compound	system	theory	net unpaired spin inside the atomic Voronoi polyhedron [electrons]
4H-SiC	defect pair of a vanadium-on-silicon substitution and hydrogen in an interstitial position, 4H polytype, charge +1, spin 1/2, on the quasi-cubic site of Si, about C1 symmetry, nucleus: Si with 4 C at 1.85 to 1.95 Å and 1 V at 2.62 Å, 2.62 Å from the atom with the most spin	PBEsol on HSE06 geometries	0.025
baddeleyite-type HfO₂	defect pair of a niobium-on-hafnium substitution and a silicon-on-hafnium substitution, charge 0, spin 1/2, about C1 symmetry, nucleus: Hf with 7 O at 2.05 to 2.25 Å, 3.42 Å from the atom with the most spin	r²SCAN on HSE06 geometries	0.009